DFT results

1. NbWGeSi3 (Cm), at 2 GPa: MACE-MPA-0 (machine-learned potential) cell volume per atom 14.3 Å^3/atom
2. Eu3GaO (Pm-3m), uniaxial strain ε = +1.5% along [111]: SevenNet-0 (machine-learned potential) cell volume per atom 24.6 Å^3/atom
3. KBiSn2O6 (P4/mmm): r2SCAN cell volume per atom 13.3 Å^3/atom
4. SrPbTi2O6 (P4/mmm), P4/mmm atomic arrangement with 67% mixed pairs: PET-MAD-S 1.6+D3(BJ) (machine-learned potential) (remark: doubtful: the cell's symmetry or starting geometry may have kept it from a lower structure) cell volume per atom 11.9 Å^3/atom